SiO2 α-quartz (0001) with 9.7 geminal Si–OH per nm², following replacement of 6.3 OH per nm² with F, one impact of a neutral 25 eV Ar atom, incident along the normal, aimed at a point 0.1 Å from the highest Si atom, on a line that passes 1.10 Å from F 0.1 Å above the top and 1.50 Å from O 0.4 Å below the top, slab at 0 K, at the moment of the greatest force on the projectile by r2SCAN molecular dynamics (remark: one trajectory, not a mean) -> total force on the impinging particle 21.0 eV/Å, distance between the projectile and the nearest Si atom 1.73 Å, depth of the incident particle beneath the highest host atom (negative when above) -0.54 Å
MoS2 (monolayer), one impact of a neutral 50 eV Ar atom, angle to normal: 55°, impact parameters: 1.18 Å and 1.53 Å (two top-layer S atoms), slab temperature: 0 K, time: at max. force on projectile by r2SCAN molecular dynamics (remark: one trajectory, not a mean) -> total force on the impinging particle 26.8 eV/Å, distance between the projectile and the nearest S atom 1.62 Å, depth of the incident particle beneath the highest host atom (negative when above) -1.40 Å, E_kin,proj 35.82 eV